Computed values

Task: estimate the PBEsol result for BaLaPd2P2 (P-3m1) (-2.4% biaxial strain in the (0001) plane).
Answer: calculated band gap 0.00 eV

Task: estimate the HSE06+D3 result for bromoform (CHBr3) (#173) (under 1.5 GPa).
Answer: change in volume -15.88 %

Task: estimate the PBEsol result for Ca3O9Sc4 (#146).
Answer: volume 12.8 Å³/atom

Q: What does HSE06 give for ordered In0.5Ga0.5Se (#84)?
A: The volume is 38.8 Å³/atom.

Q: What does LAK give for Ca2HgI2O2 (#12)?
A: The volume is 25.8 Å³/atom.

Q: What does SevenNet-l3i5 (machine-learned potential) give for Cd2Pd2PtS8 (#12)?
A: The formation energy is -0.27 eV/atom.

Q: What does TM give for TiNiSi-type CoMnSi (+1% [010] uniaxial strain)?
A: The density of states within about 0.4 eV of the Fermi level is 0.474 states/eV per atom, the spin polarisation near the Fermi level is -29.64 % and the largest spin moment on one atom is 3.125 μB.
In the lab, unstrained CoMnSi (TiNiSi type, Pnma) shows an ordered moment of 2.6 μB (for Mn).

Q: What does B1WC give for Ba2BiLi2Sb (#74)?
A: The calculated band gap is 0.92 eV.

Q: What does PET-OMat-S (machine-learned potential) give for Cd3Pb2S6Sn (#156)?
A: The volume is 23.5 Å³/atom.

Q: What does r2SCAN give for ordered GaSe0.75S0.25 (#186) (-2.4% [1-100] uniaxial strain)?
A: The hole mass (harmonic mean over directions) is 0.371 m_e.

Q: What does HSE06+D3 give for HfS3 (#11) (-3% [100] uniaxial strain)?
A: The mean electron effective mass is 0.60 m_e.

Q: What does PBEsol give for PbMg2Cl6 (P-31m) (+2.25% shear strain between [1-100] and [11-20]) (remark: doubtful: the k-points may have missed a band edge, or a crossing of bands)?
A: The calculated band gap is 4.07 eV.